DFT results

Calculations on N$_{5}$Nb$_{2}$Ti$_{3}$ [No. 166] (-1.6% biaxial strain parallel to (10-10)) with GGA-PBEsol yield a length of lattice vector a of 3.026 angstrom, a c-axis length of 36.92 angstrom, a mass density of 6.905 g/cc, a mean nearest-neighbor separation of 2.109 angstrom, a shortest bond length from N to its first coordination sphere of 2.077 angstrom and a longest center-to-vertex distance in the N coordination polyhedron of 2.179 angstrom.
With DFT-LDA, we obtain for B3 aluminum monophosphide (-4.5% uniaxial deformation along [110]) a lowest zone-center optical phonon frequency (negative if imaginary) of 449.1 cm⁻¹.